DFT-PBEsol gives Ta₄GaAlC₂ (space group P6̄m2) an elastic constant C33 of 339.9 GPa, an elastic constant C44 of 159.4 GPa, a Poisson's ratio (Hill average) of 0.242, a longitudinal speed of sound in a polycrystal of 5.513 km/s, a transverse speed of sound in a polycrystal of 3.215 km/s and an elastic Debye temperature of 440.1 K.

DFT (LDA) predicts that Zr₅Li (space group P4/mmm) (remark: doubtful: it includes the strain energy of another functional's geometry) has an energy of formation of 0.12 eV/atom.

DFT (LDA) predicts that Ag₂InGaBr₄I₄ (space group P1) (remark: doubtful: it includes the strain energy of another functional's geometry) has an energy of mixing from AgGaBr2I2 and AgInBr2I2 in the P1 structure of 0.829 meV/atom.

DFT-r2SCAN predicts that Cd₄SSeTe₂ (space group P3m1) has an energy of formation of -0.65 eV/atom.

rVV10 gives VO₂At (space group Cmcm) (fixed TaO₂At cell) a mean distance to the nearest neighbour of 2.170 Å and a mean distance from the V site to its 5 nearest neighbours of 1.957 Å.

SG4 predicts that A15 Cr₃Ge has a volume of 11.6 Å³/atom.

DFT-PBEsol gives RbCu₂AgTeSe (space group Cm) a mean electronic relative permittivity of 6.200 and a long-wavelength refractive index (mean over directions) of 2.490.

DFT-PBEsol gives TaTiSi₂ (space group Pmn2₁) an energy of formation of -0.69 eV/atom.